Simulation summary

r2SCAN on r2SCAN+rVV10 geometries run on α-cristobalite SiO2(101) with 2.4 OSiMe3 and 2.4 OH per nm², F atom (in C4F6; bonded to C; F-C 1.38 Å; one of 3 alike) of reacted hexafluorobutadiene (turned into C5H3F6 (with CH3 from the slab, on Si)), coverage 0.61 per nm² (remark: one of several forms of this termination; other products may be lower) finished: Bader charge of F (ground state) = -0.67 e, Bader charge of F (with the core hole, counting its charge) = 0.06 e, adsorbate's gain of Bader electrons with the core hole (which overstates the charge transfer) = 0.31, range of the initial-state F 1s shifts over the like atoms (highest less lowest) = 0.25 eV
r2SCAN with HSE06 band edges run on Dy2O3 (Ia-3), Mo on Dy's site, on the 8a site with 6 O neighbours at a mean 2.28 Å, with the pure elements as reservoirs (remark: the guest's 4f shell is frozen; not checked against measurements) finished: formation energy with Fermi level in mid gap = 4.72 eV, most stable charge with Fermi level in mid gap = 2 e
r2SCAN-D4//ωB97X-D3(BJ) run on electron-induced cleavage of a free IrF(CO) molecule into neutral IrF, the CO⁺ fragment ion and 2 outgoing electrons (remark: not checked against measurements; includes a large, rough spin-orbit shift) finished: thermochemical threshold energy at 0 K = 16.99 eV
ωB97M-V/C-PCM//B3LYP-D4 run on acidic Si–C hydrolysis (cluster: Si(OSiH3)2(OH)-CH3, model for: low-k SiCOH, etchant: aq. H3O⁺), 1 M etchant, +3 explicit H2O, dissociative route (remark: this method missed its lab check; probably too high, as the hydronium must stay beside the bond) finished: Gibbs energy of the reactant complex relative to the separated reactants (25 °C) = 43.5 kJ/mol, Gibbs energy of the first transition state relative to the separated reactants (Si-C breaks and 3 H transfers, 25 °C) = 193.2 kJ/mol, Gibbs energy of the first intermediate relative to the separated reactants (with the bond broken and nothing in its place, 25 °C) = 175.6 kJ/mol, Gibbs energy of the second intermediate relative to the separated reactants (with the bond whole, 25 °C) = 175.5 kJ/mol, Gibbs energy of the product complex relative to the separated reactants (25 °C) = -44.2 kJ/mol
RPBE run on CoSi2 (Fm-3m), V_Co–V_Si complex (remark: the same calculation in r2SCAN missed its lab check on diffusion in compounds) finished: migration barrier = 0.95 eV, activation energy of diffusion, formation plus migration (stoichiometric crystal at 300 °C) = 3.61 eV
r2SCAN on r2SCAN+rVV10 geometries run on bare C54-TiSi2(001), intact adsorbed SiMe2(NMe2)2, coverage 0.64 per nm² (remark: the thin slab distorts; the surface is metastable, as it has a lower form) finished: work function with the adsorbate = 2.91 eV
r2SCAN ΔSCF on r2SCAN+rVV10 geometries run on clean (100) surface of TiN, O atom (bonded to C, and to Ti of the surface) of intact adsorbed tBuCOOH, surface coverage 0.86 nm⁻² (remark: not checked against measurements; at best metastable, as a reacted form is lower; the hole is probably overscreened in this small cell) finished: core-level O 1s binding-energy shift (relative to O bonded to C in gaseous tBuCOOH, after adding the adsorbate-free surface's work function) = -3.80 eV, final-state (screening) part of the O 1s shift (relative to O bonded to C in gaseous tBuCOOH, after adding the adsorbate-free surface's work function) = -2.84 eV
HSE06 ΔSCF on r2SCAN geometries run on Si, pair made of a substitutional C dopant and a substitutional Sn dopant (C_Si–Sn_Si), charge 0, atom: C with 3 Si at 1.98 Å and 1 Sn at 2.28 Å, part of the defect (remark: such values missed their lab check; one k-point can split like atoms by about 0.3 eV) finished: core-level C 1s binding-energy shift (relative to C on Si's site at charge 0) = -0.28 eV
RPBE//rev-vdW-DF2 run on SiHBr(ads) → SiBr(ads) + H(ads) on hexagonal MoSi2(10-11) (Si termination) (remark: not checked against measurements) finished: reaction energy (each species adsorbed separately) = -0.52 eV
HSE06 on r2SCAN+rVV10 geometries run on P21/c ZrO2 co-doped with 3.12% Gd on the cation sublattice and 1.56% F on the anion sublattice, cell and ions relaxed to zero stress, single Zr31GdO63F SQS cell (remark: not checked against measurements; 4f levels left out) finished: calculated band gap (counting any defect levels) = 5.3 eV
RPBE ΔSCF on r2SCAN+rVV10 geometries run on bare Ru(0001), N atom (in C2H6N; bonded to 2 C, and to 2 Ru of the surface) of the adsorbed product of the step Ta(NMe2)5 → Ta(NMe2)4* + NMe2*, coverage 0.99 per nm² (remark: its lab check passed, but had no case like this; the product may have lower forms) finished: core-level N 1s binding energy (from the Fermi level, calibrated to one measured line) = 398.62 eV
transition-state theory on optB88-vdW//r2SCAN+rVV10 (no better than guessing on published processes) run on bare Si(100), with buckled dimers (p(2×2)) versus amorphous Si3N4 with 4.3 NH2 and 4.3 NH per nm², initial uptake of GeH4 with no inhibitor, precursor pressure of 10 Pa (remark: r2SCAN+rVV10 missed its lab check on sticking probabilities; first steps on ideal surfaces, not a film's selectivity; one patch of a glass that a learned potential made; the limits are for a further step that takes 1 s or no time; the slab has a lower form; this approach missed its lab check on selectivity; uptake on bare Si may be too low) finished: lower limit of log10 of the uptake rate on bare Si over that on Si3N4 (400 °C) = 5.7, lower limit of log10 of the uptake rate on bare Si over that on Si3N4 (500 °C) = 5.0, lower limit of log10 of the uptake rate on bare Si over that on Si3N4 (600 °C) = 3.8, upper limit of log10 of the uptake rate on bare Si over that on Si3N4 (400 °C) = 12.6, upper limit of log10 of the uptake rate on bare Si over that on Si3N4 (500 °C) = 11.0, upper limit of log10 of the uptake rate on bare Si over that on Si3N4 (600 °C) = 9.2
transition-state theory on r2SCAN+rVV10 run on clean tungsten (110) surface, methoxo(methyl)bis(methylcyclopentadienyl)hafnium adsorbed on a full inhibitor layer of butanethiol (bound by BuSH → C4H9* + S* + ½ H2; 2.7 per nm²), less one molecule per cell,, in-plane cell area 1.48 nm² (remark: not checked against measurements; with estimated vibrations) finished: Arrhenius activation energy of molecular desorption (250 °C) = 1.00 eV, log10 of the prefactor of molecular desorption in s⁻¹ (250 °C) = 18.8, log10 of the rate constant of molecular desorption in s⁻¹ (150 °C) = 6.8, log10 of the rate constant of molecular desorption in s⁻¹ (250 °C) = 9.1, log10 of the rate constant of molecular desorption in s⁻¹ (350 °C) = 10.6
r2SCAN with HSE06 band edges + a polaron self-interaction correction run on hexagonal GeO2, Sn atom occupying a Ge lattice site (Sn_Ge) finished: zero phonon line (electron capture at charge +1) = 4.51 eV, relaxation energy (electron capture at charge +1) = 1.33 eV, mean phonon energy (electron capture at charge +1) = 52 meV, lower bound on the Huang Rhys factor (electron capture at charge +1) = 25.4, classical barrier to nonradiative capture (electron capture at charge +1) = 1.89 eV, emission width at 300 K (electron capture at charge +1) = 0.71 eV
RPBE//r2SCAN+rVV10 run on (100)-oriented β-ZrF4 surface, reaction ZrBr4* → Zr vacancy + ZrBr4(g) at a top Zr atom (originally bonded to 6 F), 1.54 nm² slab cell (remark: not checked against measurements; a state may be metastable) finished: desorption energy of the etch product = -1.67 eV
DFT (r2SCAN) run on tetragonal (P42/nmc) Hf0.5Zr0.5O2 with Gd on 12.5% of the cation sites and compensating vacancies on 3.12% of the O sites, clamped to the polar phase's (111) plane at 0% biaxial strain, in its own lowest orientation, one quasi-random Hf14Zr14Gd4O62 cell (remark: not checked against measurements; the tetragonal cell is distorted, and is tetragonal only on average; nearer to cubic than to tetragonal) finished: shortest edge of the pseudocubic cell = 5.141 Å, middle edge of the pseudocubic cell = 5.161 Å, longest edge of the pseudocubic cell = 5.177 Å
r2SCAN+rVV10//rev-vdW-DF2 run on Al(CH3CH(CH2)CH3)3Cl* on IrAl(110) with mixed Al/Ir termination (remark: the same calculation in rev-vdW-DF2 missed its lab check; a bond is so stretched that an adsorbate may be little more than its pieces) finished: formation energy (against Al(s), CH4(g), HCl(g) and H2(g)) = 5.81 eV
RPBE run on Zn at the Σ5 (001) twist boundary in face-centred cubic Rh, one segregated atom for every 0.72 nm² of boundary (remark: only its sign in r2SCAN was checked against measurements) finished: Rice-Wang change in the work of separation per solute atom (negative if embrittling) (solute at its most stable site on either fracture surface) = -0.37 eV
rev-vdW-DF2//r2SCAN+rVV10 run on otherwise H-terminated 4H-SiC(0001) with bilayer steps, reaction C2H2(g) → C2H2* (addition to dangling bonds; one C atom bonds to each site) at an atom of a step's edge and a top atom bonded to it (bare C and bare Si), in-plane supercell area 2.62 nm² (remark: r2SCAN+rVV10 missed its lab check on barriers) finished: activation barrier (from the adsorbed state) = 0.05 eV, transition-state energy (relative to the separated reactants) = -0.49 eV, reverse barrier = 2.37 eV
r2SCAN+rVV10 run on free-standing (100) slab of tetragonal (P42/nmc) HfO2 with 8 cation layers, indexed with a = 3.6 Å, b = 3.6 Å, c = 5.2 Å, 3 × (O → NH) per 37 Å² on each surface (remark: not checked against measurements; it may have no barrier to the lower form; only metastable) finished: mean cation Bader charge in cation layer 1 (counted from the surface, mean of both faces) = 2.52 e, mean cation Bader charge in cation layer 2 (counted from the surface, mean of both faces) = 2.60 e, mean cation Bader charge in cation layer 3 (counted from the surface, mean of both faces) = 2.65 e, mean cation Bader charge in cation layer 4 (counted from the surface, mean of both faces) = 2.67 e
DFT (PBEsol) run on delafossite CoPdO2 (R-3m), r2SCAN structure finished: mean Fermi velocity = 5.60 ×10⁵ m/s
rev-vdW-DF2 run on pseudomorphic Ti/Mo(100) (remark: the same calculation in r2SCAN+rVV10 missed its lab check on wetting) finished: energy per atom to add monolayer 1 from the unstrained bulk metal (negative if it wets) = -1.21 eV, energy per atom to add monolayer 2 from the unstrained bulk metal = -0.03 eV, energy per atom to add monolayer 3 from the unstrained bulk metal = 0.13 eV, change in surface energy from the first monolayer, against the bulk metal = -1.95 J/m², binding energy per atom of the first monolayer against free atoms (positive if bound) = 6.59 eV, energy per atom to bury the first monolayer under the substrate's top layer = 0.97 eV
rev-vdW-DF2 on r2SCAN+rVV10 geometries run on vitreous Si2N2O, reaction Si-O + HBr → Si-Br + H-O of one molecule with one Si-O bond, scissile bond of 1.62 Å chosen to give a low-energy transition structure, attacked Si center bearing 2 O and 2 N, departing O 2-fold coordinated by Si with a bond angle of 120° (remark: barely checked against measurements; a learned potential made the glass; probably about 0.2 eV too low, to judge by coupled cluster on molecules; the attacked bond doesn't fully break; a higher saddle may lie on the way) finished: transition-state energy (relative to the free gas and the empty glass) = 0.92 eV, activation barrier (from the molecule's lowest state beside the bond) = 0.44 eV
PBE0-D3(BJ)//ωB97X-D3(BJ) run on gaseous CdI2, name: cadmium diiodide (remark: not checked against measurements; probably a little low, as the bonds to iodine come out too short) finished: vertical electron affinity = 0.74 eV, anion vertical detachment energy = 2.43 eV